| Formula | Case | Theory | Remark | Electric quadrupole coupling constant C_Q of the O-17 nucleus [MHz] |
|---|---|---|---|---|
| a-InGaZnO₄ at a low density of 4.75 g/cm³ | O atom (bonded to 1 In and 1 Ga at 1.77 to 1.98 Å), defect-free, melt-quenched sample 4 | r2SCAN with semicore states | such values missed their lab check; a learned potential made the glass | -6.14 |